Computed values

HSE06 run on Pd in place of Ti at the interface of TiSi(010) on Si(110), 1.59×10¹⁴ per cm² (remark: another sort of site lies lower; a nearly equal site gives another shift; an idealized interface; the same calculation in r2SCAN failed its lab check) finished: electron Schottky barrier height shift, doped minus undoped = 0.01 eV
r2SCAN+rVV10 run on tetragonal NbAs (103) deposited on low-pressure Mg₃BN₃ (10-10) (remark: this method failed a lab check: work of separation) finished: work of separation (WoS) = 1.34 J/m2
r2SCAN run on TiGa₃/Si (100) Schottky contact finished: interface energy = 1.11 J/m2
r2SCAN+rVV10 with HSE06 band edges run on trigonal BaMg₂As₂ (10-11)/TiO₂ (100) (P4₂/mnm) interface finished: valence band offset of BaMg₂As₂ with respect to TiO₂ = 2.72 eV, conduction band offset of BaMg₂As₂ with respect to TiO₂ = 0.92 eV
r2SCAN run on AuGa/InP (100) Schottky contact finished: interface energy = 0.66 J/m2
HSE06 run on tetragonal ZnSnP₂ (110)/cubic ZnSe (110) interface (remark: not checked against measurements) finished: valence band offset of ZnSnP₂ with respect to ZnSe = 0.58 eV, conduction band offset of ZnSnP₂ with respect to ZnSe = -0.04 eV
r2SCAN run on Ti₃SiC₂(0001) contact to 4H-SiC(0001) with interstitial H at the interface, 3.05×10¹⁴ per cm² (remark: a nearly equal site gives another shift; the reference site may not be converged; an idealized interface; this method failed its lab check on Si and Ge) finished: difference in dopant formation energy, interface minus bulk 4H-SiC = -2.41 eV, dopant energy at the interface relative to that in bulk Ti₃SiC₂ = -0.04 eV, impurity energy difference between bulk Ti₃SiC₂ and bulk 4H-SiC, E(Ti₃SiC₂) − E(4H-SiC) = -2.36 eV
r2SCAN+rVV10 run on Pt (111) on Mg-terminated KMgF₃ (001) (remark: this method failed a lab check: a work of adhesion's change between two substrates) finished: interfacial cleavage energy = 0.58 J/m2, W_ad (capped at 2γ_metal) = 0.58 J/m2, Young's contact angle = 137 deg
r2SCAN+rVV10 run on hexagonal WC (10-10) deposited on 4H SiC (10-10) finished: shortest distance across the interface = 1.56 Å, interface dipole potential = 0.95 eV
r2SCAN with HSE06 band edges run on YSb/AlGaSb₂ (001) Schottky contact (remark: this method failed a lab check: a barrier's change between two contacts on one III–V crystal; this method failed a lab check: a barrier's change between two nitrides or other such compounds on Si or Ge) finished: n-type barrier height = 0.85 eV, p-type barrier height = 0.00 eV
r2SCAN with HSE06 band edges run on Ti₂Pd/3C-SiC (100) Schottky contact (remark: this method failed its lab check) finished: n-type barrier height = -0.25 eV, p-type barrier height = 2.47 eV
r2SCAN+rVV10 run on body-centered cubic Ra (110) deposited on eulytine-type Bi₄Ge₃O₁₂ (110) (remark: this method failed a lab check: work of separation) finished: work of separation (WoS) = 2.54 J/m2
r2SCAN with HSE06 band edges run on ZrCu₅/InGaAs₂ (110) Schottky contact (remark: this method failed its lab check) finished: n-type barrier height = -0.22 eV, p-type barrier height = 0.73 eV
r2SCAN with HSE06 band edges run on C₄₉-TiSi₂/CdSe (10-10) Schottky contact (remark: this method failed a lab check: a barrier's change between two contacts on one III–V crystal; this method failed a lab check: a barrier's change between two nitrides or other such compounds on Si or Ge) finished: n-type barrier height = -0.04 eV, p-type barrier height = 1.46 eV
r2SCAN run on HfGa₃/β-Ga₂O₃ (100) Schottky contact finished: interface energy = -0.46 J/m2
r2SCAN+rVV10 run on Os(0001) on V-ended V2AlC(0001) (211 MAX structure) finished: interfacial distance = 2.18 Å
r2SCAN with HSE06 band edges run on NbGe₂/AlGaSb₂ (001) Schottky contact (remark: this method failed a lab check: a barrier's change between two contacts on one III–V crystal; this method failed a lab check: a barrier's change between two nitrides or other such compounds on Si or Ge) finished: n-type barrier height = 0.47 eV, p-type barrier height = 0.37 eV
r2SCAN with HSE06 band edges run on VNi₂Ga/6H-SiC (0001) Schottky contact (remark: this method failed its lab check) finished: n-type barrier height = 0.72 eV, p-type barrier height = 2.19 eV
dielectric-dependent PBE0 run on Lu₀.₆Ga₀.₄O₁.₅ in contact with 4H-SiC (remark: a learned potential made the glass) finished: calculated energy gap of the insulator = 5.348 eV
r2SCAN run on PtSi/GaP (100) Schottky contact finished: interface energy = 0.81 J/m2
r2SCAN+rVV10 run on P63/mmc Zr2InN(0001) on I41/amd ScVO4(101) finished: shortest distance across the interface = 2.01 Å, interface dipole potential = 1.19 eV
r2SCAN run on Al₃Nb gate electrode on SiO₂ (remark: a learned potential made the glass) finished: effective work function (EWF) = 3.860 eV, Φ_m,vac (separated metal slab) = 4.217 eV, W_sep (unrelaxed) = 0.555 J/m2
r2SCAN run on RuAl/GaAs (110) Schottky contact finished: interface energy = 1.26 J/m2
r2SCAN+rVV10 run on tetragonal MgSiAs₂ (101) deposited on tetragonal AgAlS₂ (101), lattice match 3 finished: interfacial separation energy per unit area = 1.12 J/m2, minimum film–substrate interatomic distance = 2.38 Å, interface dipole energy = -1.28 eV
r2SCAN+rVV10 run on Cmcm TiSi2(021) on R-3m RbDyO2(10-14) finished: shortest distance across the interface = 1.76 Å, interface dipole potential = 3.90 eV
r2SCAN run on NiSi₂/Si (100) Schottky contact, with interfacial Sb finished: interface energy = 0.77 J/m2
r2SCAN+rVV10 run on Pnnm FeAs2(010) on P4/nmm SrTiN2(001) finished: work of separation (WoS) = 0.69 J/m2, shortest distance across the interface = 3.35 Å, interface dipole potential = 2.16 eV
r2SCAN+rVV10 with HSE06 band edges run on P21/c MoO2(10-1) on P63/mmc SrCuAs(10-10) (remark: this method failed a lab check: a barrier's change between two metals on one substrate) finished: n-type barrier height = 0.67 eV, p-type barrier height = -0.14 eV
r2SCAN run on IrSi/Si (100) Schottky contact, with interfacial F finished: interface energy = 0.62 J/m2
r2SCAN+rVV10 with HSE06 band edges run on P42/mnm TiO2(101) on I41/a BaMoO4(101) finished: valence band offset of TiO₂ with respect to BaMoO₄ = 1.37 eV, conduction band offset of TiO₂ with respect to BaMoO₄ = -0.78 eV
r2SCAN with HSE06 band edges run on Ni2In3 on AlAs(001) (remark: this method failed its lab check) finished: n-type barrier height = 0.98 eV, p-type barrier height = 1.02 eV
r2SCAN+rVV10 run on Pca21 HfO2(100) on Fm-3m Ni(100) (remark: an idealized interface; this method failed its lab check) finished: clamped-ion inverse interface capacitance = -0.3 m²/F, interface contribution to EOT (frozen ions) = -0.1 Å